Within rev-vdW-DF2, Ti(CH3)Cl3 adsorbed on Al-terminated γ-TiAl(110) precovered with 6.6 C2H5 per nm² (1.37 nm² cell) (remark: this method missed its lab check on clean surfaces; the surface itself rearranges; an adsorbed state may be short-lived; may include a further rebuilding of the surface; it binds differently on the clean surface) is found to have a change in adsorption energy from the clean surface (positive if weaker) of 1.89 eV.